Simulation summary

GGA-PBEsol gives SrSnSSe (space group Pmm2, orthorhombic) an atomic volume of 27.3 Å³/atom.
MACE-MPA-0 (machine-learned potential) predicts that SrCaYAgSe₄ (space group P2/m, monoclinic) (ε_biax = +0.8% in the (001) plane) has a ΔE vs. the undeformed cell of 0.893 meV/atom and an average in-plane stress (tensile positive) of 0.664 GPa.
r²SCAN predicts that LaZnSi (space group I-4m2, tetragonal) has an atomic volume of 22.4 Å³/atom.
r²SCAN predicts that Mg₂Cd₃S₄Se (space group Imm2, orthorhombic) has a ΔEf of -1.13 eV/atom.